Simulation summary

Compound & System & Method & Remark & Result \\
\hline
one Si atom on free-standing graphene with a six-atom hole (one ring) whose 6 rim atoms each carry one F & at a site where it displaces an atom of the sheet & r2SCAN+rVV10 & bonds of the sheet break open & distance d from the membrane midplane 0.01 angstrom; lateral distance from the defect center 1.35 angstrom; minimum Si(guest)–F(sheet) distance 1.60 angstrom; minimum Si(guest)–C(sheet) distance 1.84 angstrom \\
single B atom on free-standing monolayer h-BN with a four-atom hole (one N and its three neighbours) whose 6 edge atoms are each terminated by one H & at the point of landing & r2SCAN+rVV10 & bonds of the sheet break open & distance d from the membrane midplane 1.22 angstrom; atoms-in-molecules (Bader) charge of the boron atom 0.67 e; PAW-sphere magnetic moment of B 0.34 μ_B; minimum B(guest)–N(sheet) distance 1.37 angstrom; shortest distance from the guest B to the sheet's B 1.66 Å; maximum atomic displacement in the sheet 2.60 angstrom \\
one F atom on free-standing graphene with a six-atom hole (one ring) whose 6 rim atoms each carry one F & at the transition state for permeation & r2SCAN+rVV10 & changing places with one of the sheet's atoms may be far easier; changing places with one of the sheet's atoms is probably far easier & distance d from the membrane midplane 0.14 angstrom; atoms-in-molecules (Bader) charge of the fluorine atom -0.50 e; PAW-sphere magnetic moment of F 0.02 μ_B; minimum F(guest)–C(sheet) distance 1.82 angstrom; maximum atomic displacement in the sheet 1.27 angstrom; sheet distortion energy ΔE_dist 3.25 eV \\
single Ca atom on S-deficient freestanding monolayer 1T-SnS2, with a closest pair of S atoms removed from the top and bottom surfaces & at the saddle point for penetration through the sheet & r2SCAN+rVV10 & - & vertical distance from the sheet midplane 0.29 angstrom; electrons lost by Ca according to Bader charge analysis 1.47 e; atomic moment of calcium by Hirshfeld analysis 0.00 μ_B; total spin magnetic moment 0.0 μ_B; nearest-neighbour Ca–S distance 2.63 angstrom; nearest-neighbour Ca–Sn distance 3.15 angstrom \\
single Sr atom on Se-deficient freestanding monolayer 1T-PtSe2, with a closest pair of Se atoms removed from the top and bottom surfaces & at the site where it adsorbs & r2SCAN+rVV10 & this method missed its lab check & vertical distance from the sheet midplane 2.12 angstrom \\
one Se atom on free-standing monolayer h-BN, four-atom hole around one N (that N and its three neighbours removed) & at the transition state for permeation & r2SCAN+rVV10 & bonds of the sheet break open; the top is no saddle, but the path's highest minimum & distance d from the membrane midplane 0.20 angstrom; atoms-in-molecules (Bader) charge of the selenium atom 1.23 e; PAW-sphere magnetic moment of Se 0.33 μ_B; minimum Se(guest)–N(sheet) distance 1.78 angstrom; maximum atomic displacement in the sheet 0.56 angstrom; sheet distortion energy ΔE_dist 0.96 eV \\
one Br atom on free-standing graphene with a four-atom hole (one C and its three neighbours) whose 6 rim atoms each carry one H & at the point of landing & r2SCAN+rVV10 & - & distance d from the membrane midplane 2.74 angstrom; atoms-in-molecules (Bader) charge of the bromine atom -0.67 e; PAW-sphere magnetic moment of Br 0.07 μ_B; minimum Br(guest)–H(sheet) distance 2.43 angstrom; maximum atomic displacement in the sheet 0.11 angstrom; net magnetic moment 1 μ_B \\
one O atom on free-standing monolayer h-BN with a four-atom hole (one N and its three neighbours) & at its deepest site & r2SCAN+rVV10 & bonds of the sheet break open & distance d from the membrane midplane 0.01 angstrom; atoms-in-molecules (Bader) charge of the oxygen atom -0.27 e; PAW-sphere magnetic moment of O 0.28 μ_B; minimum O(guest)–N(sheet) distance 1.39 angstrom; maximum atomic displacement in the sheet 0.38 angstrom; net magnetic moment 2 μ_B \\
isolated Pt atom on suspended defect-free single-layer 2H-WSe2, strained 6% biaxially in tension & at the saddle point for penetration through the sheet & r2SCAN+rVV10 & - & vertical distance from the sheet midplane 1.00 angstrom; electrons lost by Pt according to Bader charge analysis -0.41 e; atomic moment of platinum by Hirshfeld analysis 0.00 μ_B; total spin magnetic moment 0.0 μ_B; nearest-neighbour Pt–Se distance 2.42 angstrom; nearest-neighbour Pt–W distance 2.47 angstrom \\
one Pb adatom on free-standing monolayer h-BN with a tetravacancy (one N and its three neighbours removed) with O substituted at all 6 rim sites & at the site where it adsorbs & r2SCAN+rVV10 & this method missed its lab check & vertical distance from the sheet midplane 2.45 angstrom \\